DFT results

We ran HSE06 on r2SCAN geometries on an In atom (neighbours O at 2.07, 2.10, 2.12, 2.25 and 2.29 Å; nearest metal Ga at 2.92 Å; 3.22 Å from the defect) at interstitial H (charge 0; as H on metal; nearest metals In at 2.3 Å, Ga at 3.1 Å, In at 3.1 Å, Zn at 3.2 Å and In at 3.2 Å) in a-InGaZnO₄ at a low density of 5.24 g/cm³ (remark: a learned potential made the glass; this form is never the stable one in HSE06) and found that its net s spin on the atom (in its PAW sphere) is -0.001 electrons, its net p spin on the atom (in its PAW sphere) is -0.001 electrons and its net d spin on the atom (in its PAW sphere) is 0.000 electrons.